DFT results

Compound, Symmetry, Method, Electronic specific heat coefficient γ calculated with r2SCAN [mJ/(mol K²)]
Mo4Sc3LuC8, "P-3m1, No. 164", r2SCAN with the coupling to phonons, 69.06
Zr3HfMgY2Li2N8, "P3m1, No. 156", r2SCAN with the coupling to phonons, 6.31